Within rev-vdW-DF2, the reaction Ir(MeCp)(cod)* → Ir(MeCp)* + cod* on Ir(111) precovered with 0.6 (MeCp) per nm² (1.61 nm² cell, cod: 1,5-cyclooctadiene) (remark: DFT didn't follow the whole path) is found to have an Ir–C distance in the transition state, breaking bond of 2.29 Å, a modulus of the imaginary harmonic frequency of the transition structure on a rigid slab of 168 cm^-1, a net QTAIM charge on the adsorbate in the transition state of 0.39 e and a ΔZPE‡ (forward) of -0.16 eV.